Calculated properties

Ba2NiZn [R3m] | r²SCAN+rVV10 | exfoliation energy (E_exf): 37.1 meV Å⁻²
As2STe2 [R-3m] | optB86b-vdW | exfoliation energy (E_exf): 24.1 meV Å⁻² | single-layer E_vac − E_VBM (E_vac − EF for a metal): 5.058 eV | net magnetic moment per unit area of a freestanding monolayer: 0 μB per nm² | calculated offset of the lowest direct gap above the band gap Eg in a free-standing single layer: 0.14 eV | calculated bandgap difference ΔEg (isolated layer minus bulk crystal): 0.39 eV
tetradymite-type Sb2Te2Se [R-3m] | r²SCAN+rVV10 | exfoliation energy (E_exf): 19.3 meV Å⁻² | single-layer E_vac − E_VBM (E_vac − EF for a metal): 5.102 eV | net magnetic moment per unit area of a freestanding monolayer: 0 μB per nm² | calculated offset of the lowest direct gap above the band gap Eg in a free-standing single layer: 0.22 eV | calculated bandgap difference ΔEg (isolated layer minus bulk crystal): 0.65 eV
BiGeTe3 [P-31m] | vdW-DF-cx | exfoliation energy (E_exf): 21.0 meV Å⁻² | single-layer E_vac − E_VBM (E_vac − EF for a metal): 5.317 eV | net magnetic moment per unit area of a freestanding monolayer: 0 μB per nm² | calculated offset of the lowest direct gap above the band gap Eg in a free-standing single layer: 0.24 eV | calculated bandgap difference ΔEg (isolated layer minus bulk crystal): 1.05 eV
GaInTe [R-3m] | r²SCAN+rVV10 | exfoliation energy (E_exf): 19.6 meV Å⁻²
Bi2SrTe4 [R-3m] | r²SCAN+rVV10 | exfoliation energy (E_exf): 18.2 meV Å⁻² | exfoliation energy excluding the vdW contribution: 4.49 meV Å⁻²
Ba2PdCu [R3m] | r²SCAN+rVV10 | exfoliation energy (E_exf): 35.63 meV Å⁻²
3R-NbS2 | r²SCAN+D4 | exfoliation energy (E_exf): 17.9 meV Å⁻² | exfoliation energy excluding the vdW contribution: 5.05 meV Å⁻²